Q: What does RPBE//rev-vdW-DF2 give for the reaction Nb(N(CH3)2)* → Nb(CH3NCH2)* + H* on Si-terminated NbSi2(10-12) (remark: this method puts whole depositions too far uphill)?
A: The reaction energy (each species adsorbed separately) is 0.34 eV.

Q: What does RPBE//rev-vdW-DF2 give for the surface reaction CH2OH_ads → HCHO_ads + H_ads on single-crystal Co(0001) (remark: not checked against measurements)?
A: The reaction energy (each species adsorbed separately) is -0.37 eV.

Q: What does r²SCAN+rVV10//rev-vdW-DF2 give for the splitting of surface-bound SiHN(C(CH3)(NCH3))(CH3) into surface-bound SiN(C(CH3)(NCH3))(CH3) and one hydrogen adatom on the (10-15) face of ruthenium (remark: not checked against measurements)?
A: The reaction energy (each species adsorbed separately) is -0.64 eV.

Q: What does RPBE//rev-vdW-DF2 give for loss of one H atom from adsorbed SiHBr to the surface, forming SiBr* and H*, on Si-terminated MoSi2(112) in the tetragonal phase (remark: not checked against measurements; the surface itself rearranges)?
A: The reaction energy (each species adsorbed separately) is -0.21 eV.

Q: What does ωB97M-V//r²SCAN+rVV10 give for the etch step F2(g) → F (on a further Si and a further Si) + F (on the site's own Si), with the surface's Si-Si parted (the first reaction of F2 near the Si-Si dimer bond of (*Ge)2(*SiH)SiH; Ge in place of two of the site's Si neighbours) on Si(100)-(2×1), with one H on each dimer atom (1.18 nm² cell) (remark: not checked against measurements)?
A: The reaction energy (from the separated reactants to the product) is -6.22 eV.

Q: What does RPBE//rev-vdW-DF2 give for the reaction CH3C(O)CHC(CH2)O* → CH3C(CH)O* + CH2CO* on Si-terminated MnP-type RhSi(011) (axes b < a < c) (remark: not checked against measurements)?
A: The reaction energy (each species adsorbed separately) is 0.26 eV.

Task: estimate the HSE06-D3(BJ)//r²SCAN+rVV10 result for the reaction BH3(g) + H* → BH2* + H2(g) (exchange with a surface group; the two bonds swap partners) at a surface Ge atom next to Si on Si(001)-(2×1)-H surface (2.36 nm² cell) (remark: not checked against measurements).
Answer: reaction energy (from the separated reactants to the separated products) -0.15 eV

Task: estimate the optB88-vdW//r²SCAN+rVV10 result for the reaction AlMe3 → AlMe2* + Me* (AlMe3 = trimethylaluminium) at a full inhibitor layer of butanethiol (bound by BuSH → C4H9* + S* + ½ H2; 2.7 per nm²), less one molecule per cell, on bare W(110) (1.48 nm² cell) (remark: not checked against measurements).
Answer: reaction energy (from the separated reactants to the adsorbed products) -1.80 eV

Q: What does RPBE//rev-vdW-DF2 give for loss of one H atom from adsorbed CH3C(CH2)CH3 to the surface, forming CH3C(CH2)CH2* and H*, on Al-terminated CuAl2(001) (θ phase) (remark: not checked against measurements)?
A: The reaction energy (each species adsorbed separately) is 0.20 eV.

Q: What does optB88-vdW//rev-vdW-DF2 give for the reaction NCCN* → 2 CN* on Mo(321) (remark: not checked against measurements)?
A: The reaction energy (each species adsorbed separately) is -1.33 eV.

Q: What does r²SCAN+rVV10 give for the reaction Hf(NMe2)4 → HfC8H24N4(H)* (in which the surface's O-H bond parts, with what it took from the surface in brackets; Hf(NMe2)4 = tetrakis(dimethylamido)hafnium) at a full inhibitor layer of iodoethane (bound by EtI → C2H5* + I*; 1.7 per nm²), less one molecule per cell, on a-HfO2 (6.7 OH/nm²) (1.19 nm² cell) (remark: not checked against measurements; one patch of a glass that a learned potential made)?
A: The reaction energy (from the separated reactants to the adsorbed products) is -2.35 eV.

Task: estimate the optB88-vdW//r²SCAN+rVV10 result for the reaction O-H* + WF6 → O-WF5* + HF on Cu native-oxide surrogate, Cu2O(100) with 5.6 bridging OH per square nanometer (1.43 nm² cell) (remark: not checked against measurements).
Answer: reaction energy (from the separated reactants to the adsorbed products) -1.37 eV, reaction energy (from the separated reactants to the separated products) -0.80 eV and desorption energy of the gaseous product 0.56 eV